| formula | space group | system | functional | remark | density of states within about 0.4 eV of the Fermi level [states/eV per atom] |
|---|---|---|---|---|---|
| Si3P4 | No. 220 | neutral P-on-Si antisite defect (P_Si), 28-atom cell | DFT (PBEsol) | - | 0.252 |
| KCu4Se3 | No. 123 | substitutional Hf impurity at the K site (Hf_K), 1 in 4 | r2SCAN meta-GGA | - | 0.231 |
| Ta6SnPb | No. 200 | substitutional In impurity at the Pb site (In_Pb), 1 in 4 | DFT (PBE) | doubtful | 0.940 |
| ZrTiV2Si8 | No. 21 | - | SCAN | - | 0.318 |